DFT results

| Crystal | Space group | System | Method | Remark | Electron affinity [eV] | experimental value |
|---|---|---|---|---|---|---|
| CdSe$_2$O$_5$ | C2/c, #15 | (001) facet, 5.2 Å slab | DFT (PBEsol) | - | 3.35 | - |
| Zn$_3$SSe$_2$ | Cmc2$_1$, #36 | (100) facet, 5.9 Å slab | DFT (PBEsol) | - | 3.60 | - |
| In$_3$GaSe$_3$S | Cm, #8 | 2D form, 2-layer | PBE+D4 | doubtful | 4.34 | - |
| RbO3Br | R3m | (11-20) surface, 12.3 Å film | DFT (PBEsol) | - | 2.57 | - |
| CsMgCl3 | P63/mmc | (10-10) surface, 12.5 Å film | DFT-LDA | - | 0.75 | - |
| Al4PAs2Sb | P3m1 | (11-20) surface, 6.1 Å film | r2SCAN meta-GGA | - | 4.42 | - |
| alpha-cristobalite-like carbon dioxide | P4$_1$2$_1$2, #92 | (001) facet, 7.1 Å slab | BLYP | - | 3.65 | - |
| HfWO4 | P21 | (100) surface, 9.8 Å film | rSCAN | - | 4.36 | - |
| Sb$_2$SeTe$_2$ | R3m, #160 | 2D form, 3-layer | r2SCAN+D4 | doubtful | 5.16 | - |
| InAl$_2$N$_2$As | P3m1, #156 | (11-20) facet, 3.5 Å slab | DFT (PBEsol) | - | 3.81 | - |
| alpha-gallium sesquioxide | - | (0001) facet, 9.0 Å slab | PBE+D4 | - | 4.01 | Ga2O3 (C2/m): electron affinity 4 eV |
| InAlAsSb | P3m1, #156 | (11-20) facet, 13.0 Å slab | HSE06 hybrid DFT | - | 3.85 | - |
| SnGe$_2$Te$_3$ | Cm, #8 | (010) facet, 8.6 Å slab | HSE06@PBE | - | 3.92 | - |
| Pb$_4$SnSe$_5$ | I4/mmm, #139 | (100) facet, 8.6 Å slab | r2SCAN+rVV10 | - | 3.62 | - |
| ordered Bi$_2$Se$_{2.5}$Te$_{0.5}$ | C2/m, #12 | 2D form, 1L | DFT-LDA | - | 5.26 | - |
| HfZrO4 | P21/m | (010) surface, 5.4 Å film | HSE06@PBE | - | 2.21 | - |